With RPBE on rescaled rev-vdW-DF2 geometries, we obtain for subsurface interstitial N under the W(110) surface (the most weakly bound atom of an adsorbed layer of 10.5 N atoms/nm² (6 per cell), with the others left on the surface, most stable site 2.15 to 4.3 Å deep) (remark: the same calculation in rev-vdW-DF2 missed its lab check on pure metals) an energy relative to N on the surface of 1.61 eV.